crystal; case; method; remark; result
amorphous In-Ga oxide (In:Ga = 1:5); "H atom (of a hydroxyl; nearest O at 0.982 and 1.76 Å; its O has Ga at 1.86 Å (which has 5 O), In at 2.26 Å (6 O)) at interstitial H (charge +1; as a hydroxyl; nearest metals Ga at 2.3 Å, Ga at 2.5 Å, Ga at 2.7 Å, In at 2.9 Å and In at 3.1 Å)"; r2SCAN; "such values missed their lab check, which had only other elements; a learned potential made the glass"; "nuclear quadrupole coupling constant C_Q of ²H 0.237 MHz; quadrupolar asymmetry parameter ηQ 0.03"
pristine Ag(111); ordered monolayer of the amine C10H6F17N (R-NH2 → RNH2*, R = 1H,1H,2H,2H-perfluorodecyl), molecular coverage 2.78 nm⁻², 1 per periodic cell; rev-vdW-DF2; -; "number of gauche defects in the tails 0 per cell; number of adsorbate–surface bonds averaged over the molecules 1 per molecule; N(molecule)–Ag(surface) bond length 2.46 Å"
reaction Al(CH3CH(CH2)CH3)(Me-amd)* → Al(Me-amd)* + CH3CH(CH2)CH3* on Al/Cu-terminated η2-CuAl(001) (axes b < c < a); Me-amd: N,N'-dimethylacetamidinate; harmonic transition-state theory on RPBE//rev-vdW-DF2; a much lower path may exist; "log₁₀ of the forward rate constant kf (s⁻¹) at 200 °C 6.0; log₁₀ of the forward rate constant kf (s⁻¹) at 300 °C 7.3; log₁₀ of the forward rate constant kf (s⁻¹) at 400 °C 8.3; 300 °C reverse rate constant per site at unit coverages, log10(k/s⁻¹) 13.1"
the reaction Ti(CH3)Cl3* + H* → TiCl3* + CH4* on Al-terminated Al3Ti(110); -; optB88-vdW//rev-vdW-DF2; "the same calculation in rev-vdW-DF2 missed its lab check; the barrier may be far too high, as the path may not begin at the reactant's lowest pose"; E_act vs. separately adsorbed reactants 0.95 eV
gaseous AlCl2(NH2); name: amidodichloroaluminium; binary-encounter-Bethe (BEB) theory on Hartree-Fock orbitals with an ωB97M-V threshold; this method missed its lab check; maximum total electron-impact ionization cross section 11.1 Å²
otherwise unpassivated InN(10-10) surface; reaction H* + H* → H2(g) (recombinative desorption) at two bonded surface atoms (In-H and N-H), A = 1.61 nm² per surface cell; HSE06-D3(BJ)//r²SCAN+rVV10; not checked against measurements; "reaction energy to the separated products 2.11 eV; reaction energy ΔE before by-product desorption, products adsorbed 1.93 eV; desorption energy E_des (gaseous product) 0.17 eV"
amorphous InZnO_x (In/Zn = 1/5); "In atom (bonded to 5 O; 2.98 Å from the defect) at an O vacancy (charge 0; the missing O was bonded to 4 Zn; nearest metals Zn at 1.6 Å, Zn at 1.7 Å, Zn at 1.8 Å, Zn at 2.5 Å and In at 3.0 Å)"; r2SCAN; "not checked against measurements; a learned potential made the glass; it may ionize in a larger cell; with the core hole its sign may differ"; "initial-state In 1s core-level binding energy shift relative to the In average in the defect-free film 0.32 eV; initial-state contribution to the In 1s binding energy shift, referenced to the same atom with no defect present 0.01 eV"
polar orthorhombic (Pca21) Hf0.75Zr0.25O2 with Gd on 6.25% of the cation sites and compensating vacancies on 1.56% of the O sites; fully relaxed, single Hf23Zr7Gd2O63 SQS; r²SCAN+rVV10; -; "effective CN of Gd 6.4; d_mean(Gd), bond length 2.292 Å; effective CN of Hf 6.7; d_mean(Hf), bond length 2.130 Å; effective CN of Zr 6.6; d_mean(Zr), bond length 2.141 Å"
reaction HfCp2Cl2* → HfCp2Cl* + Cl* on Si-terminated HfSi(210) (axes b < c < a); -; harmonic transition-state theory on optB88-vdW//rev-vdW-DF2; the same calculation in rev-vdW-DF2 missed its lab check on barriers; "log₁₀ of the forward rate constant kf (s⁻¹) at 200 °C 11.4; log₁₀ of the forward rate constant kf (s⁻¹) at 300 °C 11.5; log₁₀ of the forward rate constant kf (s⁻¹) at 400 °C 11.6; 300 °C reverse rate constant per site at unit coverages, log10(k/s⁻¹) 11.8; log10 of the reactive sticking coefficient at 300 °C 0.0"
La2O3(0001) (hexagonal phase, clean surface); "F atom (bonded to 3 La of the surface; F-surface La 2.38 to 2.65 Å) of reacted hexafluorobutadiene (split into 3 × F (on La) and C4F3 (on La and O)), θ = 0.83 nm⁻²"; r²SCAN ΔSCF on r²SCAN+rVV10 geometries; "not checked against measurements; other products may be lower"; initial-state part of the F 1s shift (relative to F bonded to C in gaseous C4F6, F-C 1.31 Å) -3.76 eV
amorphous SiO2 (1.4 free OH per nm²); ligand transfer O* + TaF5 → O-TaF4* + F*, which hands F to a top Si atom (originally bonded to 4 O), surface area of 1.45 nm² per cell; ωB97M-V//r²SCAN+rVV10; "not checked against measurements; a higher saddle may lie on the way; a lower path may exist; one patch of a glass that a learned potential made; other bonds change too; the barrier may be largely the molecule's release from another site; the site is in a strained three-membered ring; the surface is metastable, as it has a lower form"; activation barrier in the reverse direction 2.00 eV
the reaction AlH3(N(CH3)3)* → AlH3* + N(CH3)3* on Ir(111) precovered with 6.8 Cl per nm²; 1.03 nm² cell; harmonic transition-state theory on r²SCAN+rVV10//rev-vdW-DF2; "the same calculation in rev-vdW-DF2 missed its lab check on clean surfaces' barriers; an adsorbed state may be short-lived; it may split as it lands; only an estimate, as no saddle converged; may be too fast, as any rise to the separated fragments isn't counted"; "log₁₀ of the forward rate constant kf (s⁻¹) at 200 °C -9.1; log₁₀ of the forward rate constant kf (s⁻¹) at 300 °C -4.9; log₁₀ of the forward rate constant kf (s⁻¹) at 400 °C -2.0"
amorphous GaZnO_x (Ga/Zn = 1/2); "O atom (bonded to 1 Ga and 2 Zn; 3.10 Å from the defect) at an O vacancy holding two H (charge 0; as two H on metals; the missing O was bonded to 1 Ga and 3 Zn; nearest metals Ga at 1.7 Å, Zn at 2.2 Å, Zn at 2.4 Å, Zn at 2.5 Å and Zn at 3.3 Å)"; LAK on r²SCAN geometries; "such values missed their lab check; a learned potential made the glass; includes a lasting rearrangement of the glass"; ¹⁷O QCC (C_Q) 4.14 MHz
amorphous multicomponent oxide with In, Ga and Zn cations in a mole ratio of 1:2:1; In atom (bonded to 5 O at 2.08 to 2.19 Å), pristine, quenched model 5; LAK on r²SCAN geometries; "such values missed their lab check, which had only other elements; a learned potential made the glass"; ¹¹⁵In C_Q 270 MHz
bilayer of MoSiGeN4 (N-Si-N-Mo-N-Ge-N from the bottom) on MoSiGeN4 (N-Ge-N-Mo-N-Si-N from the bottom) sliding from AbBcBbA BaAcAaB to AbBcBbA CbBaBbC stacking; stacking listed bottom to top, anions in uppercase; r²SCAN+rVV10; not checked against measurements; peak interlayer shear stress (out of AbBcBbA BaAcAaB stacking) 1366 MPa
polar orthorhombic (Pca21) ZrO2 with Er on 6.25% of the cation sites and compensating vacancies on 1.56% of the O sites; (111) film at -2% biaxial strain, one quasi-random Zr30Er2O63 cell, uniform polarization reversal through the tetragonal structure; r²SCAN+rVV10; "this method missed its lab check; real films switch at far lower fields"; "intrinsic switching field from the maximum slope of the energy path, forward 8.1 MV/cm; ideal coercive field from the steepest point of the switching energy profile, backward 6.1 MV/cm"